Formula & Space group & System & Theory & Remark & Ionization potential [eV] & experiment \\
\hline
ZnGeN2 & R3m & (11-20) surface, 6.4 Å film & DFT-HSE06 & - & 6.36 & - \\
(101̄0)-oriented ordered Mg₀.₅Zn₀.₅Se surface & P6₃mc & 10.8 Å film & DFT (LDA) & - & 6.00 & - \\
(010)-oriented ordered Ga₀.₈Al₀.₂As surface & Cm & 6.1 Å film & AM05 & - & 4.98 & - \\
lonsdaleite (carbon) & P6₃/mmc & (0001)-oriented surface, 14.6 Å film, hydrogen-capped & DFT-PBE & - & 3.14 & - \\
(110)-oriented ordered Mg₀.₅Cd₀.₅S surface & P4/mmm & 13.3 Å film & DFT-PBE & - & 4.76 & - \\
HfTiS4 & Pc & (010) surface, 18.6 Å film & revPBE & - & 5.83 & - \\
potassium aluminium molybdate (KAlMo₂O₈) & P3̄m1 & (101̄0)-oriented surface, 9.7 Å film & DFT-r2SCAN & - & 6.54 & - \\
(112̄0)-oriented ordered Cd₀.₅Zn₀.₅Se surface & P3m1 & 4.1 Å film & DFT-PBE & - & 5.94 & - \\
(010)-oriented HfSnS₃ surface & Pnma & 7.4 Å film & DFT (LDA) & - & 6.08 & - \\
AlGaInAs₃ & - & slab cut parallel to the (010) plane, about 10 Å thick ({100} on the underlying tetragonal axes), with P for the outermost As & DFT-PBE & - & 5.11 & - \\
InSbSTe₂ & - & isolated sheet & PBEsol+D3 & doubtful & 5.62 & - \\
magnesium wolframate (MgWO₄) & I4₁/amd & (110)-oriented surface, 7.1 Å film & DFT-PBEsol & - & 7.21 & - \\
(112̄0)-oriented GeSi₂ surface & P3m1 & 5.9 Å film, hydrogen-capped & HSE06@PBE & - & 5.16 & - \\
TlLuPI & - & isolated sheet & WC & doubtful & 5.24 & - \\
(101)-oriented tetragonal copper tetraiodomercurate surface & - & 11.1 Å film & DFT-HSE06 & - & 6.19 & - \\
(010)-oriented m-hafnium(IV) oxide surface & - & 5.2 Å film & optB88-vdW & - & 3.98 & - \\
1T-PtSe2 & P-3m1 & sheet, 2 layers & optB88-vdW & - & 5.22 & - \\
(110)-oriented zincblende gallium mononitride surface & - & 9.6 Å film & BLYP & - & 5.48 & GaN (P63mc): ionisation energy = 7.5 eV (p-type; sum of electron affinity and band gap) \\
Sc₂Se₂Te & - & isolated sheet & DFT-PBEsol & - & 5.61 & - \\
(001)-oriented wolframite-type indium orthotantalate surface & - & 7.8 Å film & DFT-PBEsol & - & 6.62 & - \\
(112̄0)-oriented Ga₃P₂As surface & P3m1 & 5.8 Å film & DFT (LDA) & - & 5.41 & - \\
(101̄0)-oriented wurtzite aluminium nitride surface & - & 16.2 Å film & DFT-r2SCAN & - & 5.86 & AlN (P63mc): ionisation energy = 9.5 eV (air-exposed epitaxial film, unchanged after sputter and anneal, synchrotron ARUPS) \\
NaI & Fm-3m & (110) surface, 11.3 Å film & vdW-DF-cx & - & 5.61 & NaI (Fm-3m): ionisation energy = 7.3 eV (photoemission threshold) \\
(010)-oriented ordered MgS₀.₆Se₀.₄ surface & Cm & 6.1 Å film & DFT-HSE06 & - & 6.60 & - \\